BaCe<sub>4</sub>Y<sub>4</sub> intermetallic [I4/mmm]
functional: SevenNet-0 (machine-learned potential)
remark: doubtful: it relaxed to a cell whose proportions differ from the given one's by over 8%
V/N: 33.5 Å^3/atom